Calculated properties

DFT (PBEsol) gives hcp Re (space group No. 194) (+3% biaxial strain in the (10-10) plane) a density of states within about 0.2 eV of the Fermi level of 0.841 states/eV per atom, a Drude plasma energy (mean over directions) of 7.566 eV, a resistivity times mean free path, ρλ (mean over directions) of 5.885 10⁻¹⁶ Ω m², an energy relative to the unstrained cell of 54.09 meV/atom and a mean in-plane stress, positive in tension of 18.72 GPa. DFT (PBEsol) gives ordered Ta0.5Nb0.5W (space group No. 47) (on the lattice of TaW2Mo) a density of states within about 0.2 eV of the Fermi level of 0.619 states/eV per atom and a mean Fermi velocity of 7.344 10⁵ m/s. r2SCAN meta-GGA predicts that Ag (space group No. 225) has a density of states within about 0.2 eV of the Fermi level of 0.257 states/eV per atom, a mean Fermi velocity of 14.73 10⁵ m/s, a Drude plasma energy (mean over directions) of 9.343 eV and a resistivity times mean free path, ρλ (mean over directions) of 8.494 10⁻¹⁶ Ω m². Experiment gives it a plasma energy of 9.2 eV (Drude fit with constant interband permittivity). DFT-LDA predicts that Pt (space group Fm-3m) (at 3 GPa) has a density of states within about 0.2 eV of the Fermi level of 1.771 states/eV per atom, a mean Fermi velocity of 4.412 10⁵ m/s, a Drude plasma energy (mean over directions) of 8.993 eV and a resistivity times mean free path, ρλ (mean over directions) of 3.412 10⁻¹⁶ Ω m². Measurements on Pt (fcc, Fm-3m) at ambient pressure find a plasma energy of 5.15 eV (optical). GFN1-xTB (tight binding) predicts that C1 Ge2 Si1 (space group No. 115) (-1.5% biaxial strain in the (001) plane) has a density of states within about 0.2 eV of the Fermi level of 0.105 states/eV per atom, an energy relative to the unstrained cell of 4.240 meV/atom and a mean in-plane stress, positive in tension of -2.516 GPa. r2SCAN meta-GGA predicts that Al1 Au2 Hf1 (space group No. 225) (on the lattice of HfAu2In) has a density of states within about 0.2 eV of the Fermi level of 0.299 states/eV per atom and a mean Fermi velocity of 8.385 10⁵ m/s. WC predicts that AlB2-type YB2 (space group P6/mmm) has a density of states within about 0.2 eV of the Fermi level of 0.324 states/eV per atom and a mean Fermi velocity of 6.050 10⁵ m/s. DFT-LDA predicts that Pb2ZnSe2Te (space group I4/mmm) (on the lattice of Pb2SnSe2Te) has a density of states within about 0.2 eV of the Fermi level of 0.213 states/eV per atom. DFT (PBEsol) gives B2 HfRu (space group No. 221) a density of states within about 0.2 eV of the Fermi level of 0.214 states/eV per atom, a mean Fermi velocity of 6.685 10⁵ m/s, a shear modulus (Hill average) of 105.5 GPa, a Young's modulus (Hill average) of 272.1 GPa, an elastic constant C11 of 407.7 GPa and an elastic constant C12 of 120.1 GPa. optB86b-vdW gives B2 CoAl (space group No. 221) a density of states within about 0.2 eV of the Fermi level of 0.434 states/eV per atom, a mean Fermi velocity of 3.149 10⁵ m/s, a Drude plasma energy (mean over directions) of 3.993 eV and a resistivity times mean free path, ρλ (mean over directions) of 17.22 10⁻¹⁶ Ω m². r2SCAN meta-GGA gives CsCl-type RuAl a density of states within about 0.2 eV of the Fermi level of 0.748 states/eV per atom, a Drude plasma energy (mean over directions) of 8.016 eV, a Drude plasma energy (in the basal plane) of 8.020 eV, a Drude plasma energy (along c) of 8.008 eV, a resistivity times mean free path, ρλ (mean over directions) of 5.576 10⁻¹⁶ Ω m² and a resistivity times mean free path, ρλ (in the basal plane) of 5.552 10⁻¹⁶ Ω m². PBE+rVV10L gives C15 ZrMo2 (space group Fd-3m) a density of states within about 0.2 eV of the Fermi level of 0.556 states/eV per atom. DFT-LDA gives Al2PAs (space group R-3m) a density of states within about 0.2 eV of the Fermi level of 0.320 states/eV per atom and a mean Fermi velocity of 7.182 10⁵ m/s. revTPSS gives Cu1 Ge1 P2 (space group No. 122) a density of states within about 0.2 eV of the Fermi level of 0.482 states/eV per atom. DFT (PBE) gives N2 Si1 Ta1 (space group No. 156) a density of states within about 0.2 eV of the Fermi level of 0.685 states/eV per atom and a mean Fermi velocity of 2.083 10⁵ m/s. r²SCAN+SOC predicts that Ru2 Ta1 Ti1 (space group No. 187) has a density of states within about 0.2 eV of the Fermi level of 0.922 states/eV per atom and a mean Fermi velocity of 3.581 10⁵ m/s. DFT (PBE) gives CuAl2-type AgIn2 (at 2 GPa) a density of states within about 0.2 eV of the Fermi level of 0.402 states/eV per atom. r2SCAN meta-GGA gives TiZrC2 (space group I41/amd) (on the lattice of HfZrC2) a density of states within about 0.2 eV of the Fermi level of 0.136 states/eV per atom. DFT (PBEsol) gives W2 Zr1 (space group No. 227) (+1% biaxial strain in the (110) plane, other dimensions held) a density of states within about 0.2 eV of the Fermi level of 0.467 states/eV per atom, a Drude plasma energy (mean over directions) of 4.579 eV, a resistivity times mean free path, ρλ (mean over directions) of 14.70 10⁻¹⁶ Ω m², an energy relative to the unstrained cell of 5.685 meV/atom and a mean in-plane stress, positive in tension of 4.904 GPa. DFT-LDA predicts that C2 Mo1 Ti1 W1 (space group No. 160) has a density of states within about 0.2 eV of the Fermi level of 0.701 states/eV per atom. DFT (PBEsol) predicts that Cd1 S2 Sn1 (space group No. 156) (on the lattice of CdZnS2) has a density of states within about 0.2 eV of the Fermi level of 0.170 states/eV per atom and a mean Fermi velocity of 4.026 10⁵ m/s. AM05 predicts that VNbN2 (space group P-6m2) has a density of states within about 0.2 eV of the Fermi level of 0.153 states/eV per atom and a mean Fermi velocity of 2.429 10⁵ m/s. PW91 gives Al3 Pt1 Rh1 Ru1 (space group No. 99) a density of states within about 0.2 eV of the Fermi level of 0.223 states/eV per atom. DFT (PBEsol) predicts that C2 Hf1 Ta1 (space group No. 129) (on the lattice of HfZrC2) (remark: doubtful) has a density of states within about 0.2 eV of the Fermi level of 0.292 states/eV per atom.